gas-phase reaction WO2Me2 → WO2Me + Me | PBE0-D3(BJ) | bond strength as the dissociation enthalpy at T = 298 K: 339.6 kJ/mol | reaction entropy ΔSr (298 K, 1 bar): 165 J/(mol K)
Ti(CH3CH(CH2)CH3)I3 adsorbed on Al-terminated γ-TiAl(110) | r2SCAN+rVV10//rev-vdW-DF2 (remark: the same calculation in rev-vdW-DF2 missed its lab check; the slab's lower magnetic state isn't used) | formation energy relative to Ti(s), CH4(g), HI(g) and H2(g): -3.22 eV
amorphous Ga-Zn-O with Ga:Zn = 1:1, Ga atom (with a share of the trapped electrons; neighbours O at 1.87, 1.94 and 2.11 Å; nearest metal Zn at 2.39 Å; 1.45 Å from the defect) at an O vacancy (charge 0; the missing O was bonded to 1 Ga and 2 Zn; nearest metals Ga at 1.4 Å, Zn at 1.6 Å, Zn at 2.2 Å, Ga at 3.1 Å and Ga at 3.5 Å) | DFT-r2SCAN (remark: such values missed their lab check; a learned potential made the glass) | ⁷¹Ga NMR quadrupolar coupling parameter C_Q: -37.7 MHz | EFG asymmetry parameter η: 0.86
WSi2 (No. 139), suspended 1.65 nm diameter [100]-oriented nanowire, wire stoichiometry W17Si34, 51 atoms in the 1D unit cell | PBEsol on rescaled r2SCAN geometries (remark: functionals differ widely on its moments) | maximum atomic magnetic moment: 0.00 μB
SiN:H (Si-rich, amorphous, H content 13 at.%, model Si52N56H16), reaction Si-Si + H2O → Si-OH + H-Si of one molecule with one Si-Si bond, at one 2.6 Å bond picked for a low transition state, with the attacked Si bonded to 2 N and 2 Si, and the leaving Si to 1 N and 3 Si at angles of 109°, 112° and 126° to the bond, at the transition state | r2SCAN+rVV10 (remark: the glass is a bond-switching model) | imaginary vibrational frequency with the remaining glass atoms frozen: 637 1/cm | interatomic distance between the attacked and leaving silicon atoms: 3.08 angstrom | Si(attacked)–O(molecule) distance: 1.83 angstrom | separation between the incoming molecule's O and the transferred H: 1.11 angstrom | interatomic distance between the departing Si and the migrating H: 1.88 angstrom
a-InGaZnO4 obtained at a quenching rate of 270 K ps⁻¹, Ga atom (bonded to 4 O; 2.96 Å from the defect) at interstitial H (charge -1; as a hydroxyl; nearest metals Ga at 2.5 Å, Ga at 2.6 Å, Zn at 2.6 Å, Ga at 2.8 Å and Zn at 2.9 Å) | DFT-r2SCAN (remark: such values missed their lab check; a learned potential made the glass; it may ionize in a larger cell; metals trap two of the electrons, and in HSE06 such forms are almost never as stable as charge +1) | ⁷¹Ga NMR quadrupolar coupling parameter C_Q: 16.7 MHz | EFG asymmetry parameter η: 0.56
reaction RuO(chd)* → Ru(chd)* + O* on Ru(0001), chd: 1,3-cyclohexadiene | optB88-vdW//rev-vdW-DF2 (remark: this method puts whole depositions too far uphill) | energy change of the surface reaction, each species adsorbed on its own: -0.29 eV
beta-Si3N4 (P63/m), B on Si's site next to interstitial H, net spin 0 μB at charge 0 and 1 μB at charge -1, in a metastable form at charge 0 | DFT-HSE06 (remark: one charge is never the lowest (negative U)) | (0/-) thermodynamic transition level above the valence band edge: 4.79 eV | (0/-) thermodynamic transition level below the conduction band edge: 0.98 eV
gaseous CClBrI, name: bromochloroiodomethyl radical | CCSD(T)//ωB97X-D3(BJ) (remark: not checked against measurements) | first vertical ionization energy: 7.93 eV | vertical electron affinity: 1.07 eV | EA_adiab: 2.33 eV | vertical detachment energy of the anion: 3.17 eV
gas-phase CO⁺ formation via e⁻ + Ru(CO)(PF3) → Ru(PF3) + CO⁺ + 2e⁻ | r2SCAN-D4//ωB97X-D3(BJ) (remark: not checked against measurements; a ground state's spin is unsure) | thermodynamic threshold energy at 0 K: 15.99 eV
elementary step SiCl2N(CH3)2* → N(CH3)2* + SiCl2* on the Ru/Si-terminated (110) surface of RuSi in the CsCl structure type | harmonic transition-state theory on rev-vdW-DF2 (remark: this method missed its lab check on barriers) | log10 k_fwd (s⁻¹) at 200 °C: 3.8 | log10 k_fwd (s⁻¹) at 300 °C: 5.6 | log10 k_fwd (s⁻¹) at 400 °C: 6.8 | base-10 logarithm of the per-site reverse rate constant in s⁻¹ at 300 °C and unit coverages: 10.4
gaseous tris(dimethylamido)(isopropyl)tin (Sn(iPr)(NMe2)3), C atom (bonded to 3 H and C; one of 2 alike), isolated, in vacuum | HSE06 ΔSCF on r2SCAN+rVV10 geometries | C 1s XPS binding energy on the vacuum scale with single-line experimental calibration: 290.45 eV | C 1s core-level shift with respect to C bound to 4 H atoms in gaseous CH4: -0.39 eV
structural model 2 of SiO2 on (001)-oriented Si, Si atom (bonded to 2 O at 1.59 to 1.61 Å, 1 F at 1.61 Å and 1 Si at 2.38 Å; bonded to the added F; 0.6 Å into the Si from the interface) at a regular Si-Si bond with added 2 F (charge 0; 1.1 Å into the Si from the interface) in a stack | HSE06 ΔSCF (remark: atoms' shifts narrowly missed their lab check; one small model of the interface; the frozen core made Si's shifts 12% too large in test molecules) | Si 2p BE shift (zero at the mean line inside defect-free Si): 2.69 eV
cyclo-CH2CH2CH2CH2CH2_ads at the Mo(321) surface | rev-vdW-DF2 (remark: this method missed its lab check) | surface binding energy of the adsorbate, Eb (negative if bound): -0.65 eV | E_form using CH4 gas and H2 gas as references: 2.81 eV
gas-phase dissociation TaF4(OiPr)⁻ → TaF3(OiPr) + F⁻ | ωB97M-V//ωB97X-D3(BJ) (remark: not checked against measurements) | 0 K dissociation energy: 3.53 eV
low quartz (SiO2), Al_Si–Mg_Si, charge -1, atom: Mg with 4 O at 1.80 to 2.02 Å, part of the defect | r2SCAN ΔSCF (remark: such values missed their lab check, which had only other elements; the frozen core may make Mg's shifts 10 to 20% too large) | Mg 2p binding energy minus that of magnesium substituting for silicon in charge state -2: 2.94 eV | Mg 2p BE shift due to initial-state effects, relative to the Mg-on-Si defect at q = -2: 2.85 eV | final-state screening term in ΔEB(Mg 2p) relative to Mg_Si(q = -2): 0.09 eV
Si replacing Ga at the 180° (21-30) DW in wurtzite-phase GaN, IDB* structure, kink-kink separation 2.5 cells, kink-mediated wall motion using the existing kinks, defect charge state q = +1, areal density 1/(87 Å²) on the wall | r2SCAN+rVV10 (remark: not checked against measurements) | domain-wall motion barrier without the defect, for the same wall area: 1.138 eV
bare Si(100), with buckled dimers (p(2×2)), C atom (in C9H24HfN3; bonded to 3 H and N; one of 3 alike) of the adsorbed product of the step Hf(NEtMe)4 → Hf(NEtMe)3* + NEtMe*, coverage 0.85 per nm² | PBEsol ΔSCF on r2SCAN+rVV10 geometries (remark: not checked against measurements; the product may have lower forms) | C 1s core-level shift relative to C bonded to 3 H and one N in gas-phase Hf(NEtMe)4: 0.13 eV
Cu(111) slab, initially bare, with Cl surface coverage of 4.6 atoms per square nanometre, removal of one surface atom as Cu(g), lateral cell area of 0.66 nm² | rev-vdW-DF2//r2SCAN+rVV10 (remark: not checked against measurements; an upper bound) | removal energy of the most easily removed site found, with surface species providing any ligands: 3.97 eV
monoclinic Ga2O3, Au_Ga center, defect charge 0, Ga site with CN = 6, host d(Ga–O) = 1.94–2.07 Å | DFT-r2SCAN (remark: such values missed their lab check, which had only other elements) | Ga 2p EB(defective) − EB(pristine), initial state only, single atom, 3rd highest value of 3 kinds of site at 3.4 Å from the defect centre: -0.27 eV | initial-state Ga 2p BE shift vs. pristine bulk (2-atom average, 3.4 Å from defect center, 2nd highest value of 3 site types there): 0.15 eV | initial-state Ga 2p ΔBE referenced to the defect-free host (1 atom, distance to defect center 3.4 Å, algebraic maximum over 3 nonequivalent sites at that distance): 0.24 eV
C2H6 adsorbed on Al/Ni-terminated NiAl(110) | r2SCAN+rVV10//rev-vdW-DF2 (remark: the same calculation in rev-vdW-DF2 missed its lab check) | surface binding energy of the adsorbate, Eb (negative if bound): -0.21 eV | E_form using CH4 gas and H2 gas as references: 0.59 eV
a-In–Ga–Zn–O with cation ratio In:Ga:Zn = 1:2:1, O atom (bonded to 1 In, 1 Ga and 1 Zn at 1.81 to 2.12 Å), quenched structure 1, no defects | DFT-r2SCAN (remark: such values missed their lab check; a learned potential made the glass) | ¹⁷O C_Q: 5.14 MHz | EFG asymmetry parameter η: 0.48
conversion of the SiCl3OC(CH3)(CHC(CH3)(O)) adsorbate to acetylacetonate and SiCl3 adspecies at the Si-terminated (011) face of IrSi (Miller indices for a unit cell with b < a < c), acac: acetylacetonate | optB88-vdW//rev-vdW-DF2 (remark: the same calculation in rev-vdW-DF2 missed its lab check; a lower, chelated state may have been missed) | activation energy from the adsorbed reactant: 1.82 eV
amorphous HfO2 with 6.7×10¹⁴ OH/cm², reaction WF6 → WF5* + F*, in-plane cell area 1.19 nm², pressure of the gas 10 Pa | transition-state theory on rev-vdW-DF2//r2SCAN+rVV10 (remark: this method missed its lab check on sticking probabilities; a higher saddle may lie on the way; includes a rearrangement of the surface; one patch of a glass that a learned potential made; other bonds change too; the product can fall back, so it assumes a further step that takes 1 s) | log10 of the net rate per site in s⁻¹ at 150 °C, ignoring competing reactions: -2.1 | log10 of the net rate per site in s⁻¹ at 250 °C, ignoring competing reactions: -1.6 | log10 of the net rate per site in s⁻¹ at 350 °C, ignoring competing reactions: -1.2 | log10 of the net rate per site in s⁻¹ at 450 °C, ignoring competing reactions: -1.7
transition state of the gas-phase reaction Ru(C6H6) + Si(OH)4 → RuH(OSi(OH)3)(C6H6), singlet path; second reactant: a molecular model of a silanol, in a model with no Si-H; surface modeled: silica | ωB97X-D3(BJ) (remark: another of the model's groups binds in the highest saddle, which may lie too low) | imaginary frequency magnitude: 1158 1/cm | Ru–O distance for the extra bond between the two reactants: 2.26 angstrom | Mayer bond order of the extra ruthenium–oxygen bond connecting the two reactant fragments: 0.27 | net Hirshfeld charge on the first reactant moiety: 0.13 e
gaseous VO2(OH), name: hydroxodioxovanadium | B2GP-PLYP-D3(BJ)//ωB97X-D3(BJ) (remark: not checked against measurements) | vertical electron affinity: 1.47 eV | EA_adiab: 1.91 eV
an extra Mo atom in amorphous Zr2Al2O7, charge 0, mean over cells | DFT-r2SCAN (remark: a learned potential made the glass) | Q_Bader(Mo) at the saddle point of the migration path: 0.79 e | saddle-point net spin moment for migration: 0 μB | nearest-neighbour distance of Mo at the migration saddle point: 1.94 angstrom | strain energy of the amorphous host at the migration saddle point: 4.30 eV
bare TiN(100), ordered monolayer of the phosphonic acid C4H11O3P (R-PO(OH)2 → RPO3H* + ½ H2, R = butyl), 3.2 molecules per nm², 2 per cell | r2SCAN+rVV10 on rev-vdW-DF2 geometries (remark: not checked against measurements) | ΔE_rxn per molecule (vs uncoated surface + gas, negative if favourable): -3.65 eV | substrate workfunction (WF) before SAM deposition: 2.79 eV
adsorbate-free W (110) facet, N atom (bonded to 2 C and Si, and to W of the surface; one of 2 alike) of intact adsorbed SiMe2(NMe2)2, adsorbate coverage of 0.88 per nm² | RPBE ΔSCF on r2SCAN+rVV10 geometries (remark: not checked against measurements; at best metastable, as a reacted form is lower) | N 1s CLS (reference: N bonded to 2 C and Si in gaseous BDMADMS, adsorbate-free surface WF added): 0.95 eV
wurtzite AlN (No. 186), C_N–V_N, charge -1, spin 1/2, about Cs symmetry, nucleus: Al with 4 N at 1.87 to 1.89 Å, 5.95 Å from the atom with the most spin | r2SCAN on HSE06 geometries | ²⁷Al CQ: 1.13 MHz | N↑ − N↓ in the atom's Voronoi cell: 0.009 electrons
amorphous In-Ga-O with In:Ga = 1:5, Ga atom (bonded to 5 O; 3.10 Å from the defect) at interstitial H (charge -1; as H on metal; nearest metals Ga at 1.7 Å, In at 2.3 Å, Ga at 2.5 Å, In at 2.8 Å and In at 3.1 Å) | DFT-r2SCAN (remark: such values missed their lab check; a learned potential made the glass; usually not the lowest form at this charge) | ⁷¹Ga NMR quadrupolar coupling parameter C_Q: 11.0 MHz | EFG asymmetry parameter η: 0.22
a-In–Ga–Zn–O with cation ratio In:Ga:Zn = 1:3:6, O atom (bonded to 1 In and 3 Zn at 1.94 to 2.13 Å), quenched structure 3, no defects | HSE06 on r2SCAN geometries (remark: such values missed their lab check; a learned potential made the glass) | ¹⁷O C_Q: -3.48 MHz